{"compound": "WAl12", "space_group": "Im-3, #204", "system": "Pb substitutional on Al, substituted fraction x = 1/24", "method": "GGA-PBEsol", "density of states within about 0.4 eV of the Fermi level [states/eV per atom]": 0.314}
{"compound": "ordered Ta0.5Nb0.5W3", "space_group": "Cmmm, #65", "system": "neutral Nb vacancy defect, simulation box of 32 atoms", "method": "r2SCAN+D3(BJ)-ATM", "density of states within about 0.4 eV of the Fermi level [states/eV per atom]": 0.494}
{"compound": "WSiC2", "space_group": "R3m, #160", "system": "Sb substitutional on W (site 2 of 4), dopant: Sb, 25%", "method": "GGA-PBEsol", "density of states within about 0.4 eV of the Fermi level [states/eV per atom]": 0.345}
{"compound": "Sr2PdCu4Sb3", "space_group": "C222, #21", "method": "r²SCAN", "density of states within about 0.4 eV of the Fermi level [states/eV per atom]": 0.274}
{"compound": "BaMgIn2Ga2", "space_group": "P-3m1, #164", "method": "LDA", "density of states within about 0.4 eV of the Fermi level [states/eV per atom]": 0.500}
{"compound": "PtAl4Si", "space_group": "R-3m", "system": "neutral Pt vacancy, 24-atom cell", "method": "LDA", "density of states within about 0.4 eV of the Fermi level [states/eV per atom]": 0.323}
{"compound": "cubic Laves phase TiCo2", "method": "MS-PBEl", "density of states within about 0.4 eV of the Fermi level [states/eV per atom]": 1.318}
{"compound": "ZrCu4Al8", "space_group": "C2/m, #12", "system": "Zn substitutional on Al (12-fold site), substituted fraction x = 1/16", "method": "r2SCAN+D3(BJ)", "density of states within about 0.4 eV of the Fermi level [states/eV per atom]": 0.286}
{"compound": "NbWMo2", "space_group": "F-43m, #216", "method": "HSE06", "remark": "doubtful", "density of states within about 0.4 eV of the Fermi level [states/eV per atom]": 0.421}
{"compound": "ScRu2Ga2", "space_group": "P4/mbm, #127", "method": "r²SCAN", "density of states within about 0.4 eV of the Fermi level [states/eV per atom]": 0.373}
{"compound": "Y3AsTe2", "space_group": "P-3m1, #164", "method": "HSE06", "density of states within about 0.4 eV of the Fermi level [states/eV per atom]": 0.423}
{"compound": "Pd7In3", "space_group": "C2/m", "system": "neutral Pd-on-In antisite (next to 12 Pd), 30-atom cell", "method": "HISS", "density of states within about 0.4 eV of the Fermi level [states/eV per atom]": 0.252}
{"compound": "FeGa5", "space_group": "I4/mcm", "system": "Pt substituting for Fe, 1 in 8", "method": "GGA-PBEsol", "density of states within about 0.4 eV of the Fermi level [states/eV per atom]": 0.585, "spin polarisation near the Fermi level [%]": -14.45, "net spin moment of the cell [μB]": 2.787, "largest spin moment on one atom [μB]": 0.551}
{"compound": "Hf3V2Se10", "space_group": "P-1, #2", "system": "S substitutional on Se (site 4 of 5), substituted fraction x = 1/20", "method": "TASK", "remark": "doubtful: the cells may differ in a second way, such as a distortion that only some of them made, so their differences needn't come from the stated change", "density of states within about 0.4 eV of the Fermi level [states/eV per atom]": 0.371, "spin polarisation near the Fermi level [%]": 65.74, "net spin moment of the cell [μB]": 4.327, "largest spin moment on one atom [μB]": 1.797}
{"compound": "Ba2Pt4Ga3Sb", "space_group": "C222, #21", "system": "Y substitutional on Ba, substituted fraction x = 1/6", "method": "HSE06", "density of states within about 0.4 eV of the Fermi level [states/eV per atom]": 0.316}
{"compound": "Co4Ga3Ge", "space_group": "R3, #146", "system": "Si substitutional on Ge, substituted fraction x = 1/4", "method": "GGA-PBEsol", "density of states within about 0.4 eV of the Fermi level [states/eV per atom]": 0.895, "spin polarisation near the Fermi level [%]": -20.21, "largest spin moment on one atom [μB]": 0.499}